DFT results

[SevenNet-0 (machine-learned potential)] K2CdGe [Cmcm, orthorhombic] (remark: without LO-TO splitting): highest-frequency Γ mode without LO–TO splitting = 192 cm^-1